First-principles data

wurtzite GaN (P63mc), Mn on Ga's site next to Sc on Ga's site, charge +1, spin 3/2, about Cs symmetry, nucleus: Sc with 4 N at 2.04 to 2.12 Å, part of the defect, 3.16 Å from the atom with the most spin / r2SCAN on HSE06 geometries (remark: transition-metal guests' couplings missed their lab check) / ⁴⁵Sc isotropic hfc constant 3.41 MHz / anisotropic hyperfine constant b of ⁴⁵Sc (A∥ = a + 2b) 0.60 MHz
HfZrO4 (Pc), Sc on Hf's site next to Y on Hf's site, polar orthorhombic phase, Hf and Zr in alternate (001) planes, charge -1, spin 1/2, about C1 symmetry, nucleus: Sc with 7 O at 2.05 to 2.32 Å, part of the defect, 2.05 Å from the atom with the most spin / r2SCAN on HSE06 geometries (remark: transition-metal guests' couplings missed their lab check; this charge is never the stable one) / ⁴⁵Sc isotropic hfc constant -20.2 MHz / anisotropic hyperfine constant b of ⁴⁵Sc (A∥ = a + 2b) 0.49 MHz
wurtzite AlN, Sc–Ti complex (Sc_{Al}–Ti_{Al}), charge 0, spin 1/2, about Cs symmetry, nucleus: Sc with 4 N at 2.03 to 2.09 Å, part of the defect, 3.12 Å from the atom with the most spin / PBEsol on HSE06 geometries (remark: transition-metal guests' couplings missed their lab check) / ⁴⁵Sc isotropic hfc constant -7.61 MHz / anisotropic hyperfine constant b of ⁴⁵Sc (A∥ = a + 2b) 4.30 MHz
HfO2 (Pca2_1), Sc substitutional on Hf, charge 0, spin 1/2, about C1 symmetry, nucleus: Sc with 7 O at 2.11 to 2.31 Å, part of the defect, 2.16 Å from the atom with the most spin / HSE (remark: transition-metal guests' couplings missed their lab check; a lower, rearranged state exists; the electron may be partly the host's own) / ⁴⁵Sc isotropic hfc constant -14.6 MHz / anisotropic hyperfine constant b of ⁴⁵Sc (A∥ = a + 2b) -0.31 MHz
m-ZrO2, La–Sc complex (La_{Zr}–Sc_{Zr}), charge -1, spin 1/2, about C1 symmetry, nucleus: Sc with 7 O at 2.03 to 2.66 Å, part of the defect, 2.04 Å from the atom with the most spin / DD-PBE0 on HSE06 geometries (remark: transition-metal guests' couplings missed their lab check; this charge is never the stable one) / ⁴⁵Sc isotropic hfc constant -10.9 MHz / anisotropic hyperfine constant b of ⁴⁵Sc (A∥ = a + 2b) 0.89 MHz
anatase (TiO2), Sc substitutional on Ti, charge 0, spin 1/2, about C2v symmetry, nucleus: Sc with 6 O at 2.03 to 2.24 Å, part of the defect, 2.24 Å from the atom with the most spin / HSE (remark: transition-metal guests' couplings missed their lab check; a lower, rearranged state exists) / ⁴⁵Sc isotropic hfc constant -9.73 MHz / anisotropic hyperfine constant b of ⁴⁵Sc (A∥ = a + 2b) -0.26 MHz